First-principles data

Formula, Case, Functional, Remark, Result
"process e⁻ + HCNH → NH + CH⁻ (dissociative attachment, gas phase)", parent molecule: iminomethyl radical, r²SCAN-D4//ωB97X-D3(BJ), not checked against measurements, "Eth (thermochemical, 0 K) 5.60 eV"
non-crystalline Ga-Zn oxide of metal composition Ga:Zn = 1:1, "Ga atom (bonded to 4 O; 3.11 Å from the defect) at interstitial H (charge -1; as H on metal; nearest metals Zn at 1.6 Å, Ga at 2.6 Å, Zn at 2.6 Å, Zn at 3.0 Å and Ga at 3.1 Å)", r2SCAN meta-GGA, "such values missed their lab check; a learned potential made the glass; usually not the lowest form at this charge; the sign means little, as η is near 1", NQCC C_Q for Ga-71 19.6 MHz; ηQ 0.90
In-doped wurtzite AlN with In on 33.3% of cation sites, "(0001) film at -3% biaxial strain, one quasi-random Al32In16N48 cell", r²SCAN+rVV10, -, theoretical density 5.122 g/cm^3; effective frequency of polar phonons polarised perpendicular to c 624 cm⁻¹; effective frequency of polar phonons polarized along c 590 cm⁻¹
AlCl3 adsorbed on bare GaN(10-10), "coverage 1.01 per nm², reacted: split into AlCl2 (on Ga and N) and Cl (on Ga), 1 Al-Cl bond opened", rev-vdW-DF2//r²SCAN+rVV10, "not checked against measurements; counts from the monomer, though the vapour can be largely dimers; other products may be lower", "ΔE_ads, reactive, from the gas phase (exothermic < 0) -3.20 eV"